First-principles data

Q: What does DFT-PBEsol give for the point defect Ag_Cu in CuBC4N4 (copper(I) tetracyanoborate) in P-43m (substituted fraction x = 1/4)?
A: The calculated widest gap near the Fermi level is 3.289 eV and the calculated gap between filled and empty levels is 3.289 eV.

Task: estimate the DFT-r2SCAN result for BiSbO3 in P2_1 (remark: doubtful: it includes the strain energy of another functional's geometry).
Answer: energy of mixing from Bi2O3 and Sb2O3 in the P21/c structure -7.790 meV/atom